First-principles data

compound; symmetry; case; theory; thermoelectric power at 600 K and a carrier density of 1e+18 cm⁻³ [uV/K]; thermoelectric power at 600 K and a carrier density of 1e+19 cm⁻³ [uV/K]; thermoelectric power at 600 K and a carrier density of 1e+20 cm⁻³ [uV/K]
ferruccite (NaBF4); Cmcm; electrons; r2SCAN + SOC; -524; -327; -146